Simulation summary

Crystal  Symmetry  Functional  ΔE_f [eV/atom]
rhombohedral CdZnSSe  No. 160  hybrid DFT (HSE06)  -0.80